Simulation summary

Task: estimate the r²SCAN+rVV10 result for the band of the Si-O stretch of OH bonded to Si (the lower in wavenumber of 2 such; one mode per cell) at the reacting site after the step O-H* + Hf(NEtMe)4 → O-Hf(NEtMe)3* + HNEtMe on amorphous SiO2 with 4.1 OH/nm² (1.5 nm² supercell) (remark: such values missed their lab check in r2SCAN+rVV10; one small patch, and a learned potential made the glass; the product may have lower forms).
Answer: harmonic frequency ω 931 cm^-1 and harmonic frequency ω of the deuterated analog (D for H) 932 cm^-1